Calculated properties

| Formula | System | Theory | Remark | Ionization energy [eV] |
|---|---|---|---|---|
| WSeS | sheet | GGA-PBEsol | doubtful | 5.11 |
| BiSbS3 | two-dimensional crystal, uniaxial strain εyy = +0.75%, y in-plane and ⊥ shortest lattice vector | DFT-LDA | doubtful | 6.02 |